Calculated properties

compound  symmetry  theory  electron-phonon resistivity at 300 K [micro-ohm cm]
LaCu9Zn4  I4/mcm  r2SCAN  24.7